GaVHf (Imma, no. 74) by HSE06 -> density of states within about 0.2 eV of the Fermi level 0.680 states/eV per atom
TaW3 (Immm) by r2SCAN -> density of states within about 0.2 eV of the Fermi level 0.349 states/eV per atom, mean Fermi velocity 7.899 10⁵ m/s
Mn₃Nb₂Sc (P4/mmm, no. 123), under 4 GPa by HSE06 (remark: doubtful: the cells may be in different spin or electronic states, so their differences needn't come from the stated change) -> density of states within about 0.2 eV of the Fermi level 0.528 states/eV per atom, spin polarisation near the Fermi level -10.61 %, largest spin moment on one atom 3.812 μB
AgEuSeF (P4/nmm, no. 129), under uniaxial strain of +3% in the [110] direction by SOGGA -> density of states within about 0.2 eV of the Fermi level 2.570 states/eV per atom, spin polarisation near the Fermi level 98.64 %, largest spin moment on one atom 6.590 μB, energy relative to the unstrained cell 3.823 meV/atom, uniaxial stress, positive in tension 2.188 GPa
Ga₂Se₂Te (R3̄m, no. 166), +0.5% (0001) biaxial strain by r2SCAN+rVV10 -> density of states within about 0.2 eV of the Fermi level 0.261 states/eV per atom, energy relative to the unstrained cell 0.557 meV/atom, mean in-plane stress, positive in tension 0.712 GPa
In₂AuPt (P3̄m1, no. 164) by r2SCAN -> density of states within about 0.2 eV of the Fermi level 0.365 states/eV per atom, mean Fermi velocity 10.04 10⁵ m/s, Drude plasma energy (mean over directions) 7.331 eV, Drude plasma energy (in the basal plane) 8.110 eV, Drude plasma energy (along c) 5.448 eV, resistivity times mean free path, ρλ (in the basal plane) 8.676 10⁻¹⁶ Ω m²
Lu2SbTe (R3m), on the lattice of Y2SbTe by PBEsol -> density of states within about 0.2 eV of the Fermi level 0.588 states/eV per atom, mean Fermi velocity 3.622 10⁵ m/s, Drude plasma energy (mean over directions) 2.905 eV, Drude plasma energy (in the basal plane) 3.348 eV, Drude plasma energy (along c) 1.704 eV, resistivity times mean free path, ρλ (mean over directions) 23.12 10⁻¹⁶ Ω m²
Pt2Mo-type Ni₂Mo by r2SCAN+rVV10 -> density of states within about 0.2 eV of the Fermi level 0.668 states/eV per atom, mean Fermi velocity 4.032 10⁵ m/s